optB88-vdW run on K2Ir2Te3Se [Cm] (remark: doubtful: it includes the strain energy of another functional's geometry) finished: alloy formation enthalpy from the R-3m parent compounds KIrTe2 and KIrSe2 = 13.96 meV/atom